Calculated properties

crystal	case	theory	remark	result
(2×1) Si(100) with one fluorine atom chemisorbed on each atom of the surface dimers	etch step (*Si)2(*SiF)Si• + CH3Cl(g) → (*Si)2(*SiF)SiCl + CH3(g) (the dangling bond taking Cl from CH3Cl), 1.18 nm² surface cell	transition-state theory on r2SCAN+rVV10	this method missed its lab check on barriers; semilocal DFT tends to lower or remove radicals' barriers	log10 of the reaction rate per free site in s⁻¹ from the gas phase at 1 Torr and 25 °C 4.6; log10 of the reaction rate per free site in s⁻¹ from the gas phase at 1 Torr and 250 °C 4.1; log10 of the reaction rate per free site in s⁻¹ from the gas phase at 1 Torr and 600 °C 4.1; log base 10 of the per-second reaction rate constant of the adsorbed species at 25 °C 8.5; log base 10 of the per-second reaction rate constant of the adsorbed species at 250 °C 10.4; log base 10 of the per-second reaction rate constant of the adsorbed species at 600 °C 11.5
α-cristobalite SiO₂(101) with 4.9 ≡Si-OH per nm² (one OH per surface Si bearing it)	etch step (*O)2(*S)SiF + H(g) → (*O)(*S)SiF• + *OH (H• breaking the Si-O back bond, from the O side; S in place of one of the site's O neighbours), 1.63 nm² surface cell	transition-state theory on RPBE//r2SCAN+rVV10	r2SCAN+rVV10 missed its lab check on barriers; a lower path may exist; semilocal DFT tends to lower or remove radicals' barriers	log10 of the reaction rate per free site (s⁻¹) from the gas at 1 Torr and 25 °C -20.7; log10 of the reaction rate per free site (s⁻¹) from the gas at 1 Torr and 250 °C -9.6; log10 of the reaction rate per free site (s⁻¹) from the gas at 1 Torr and 600 °C -3.6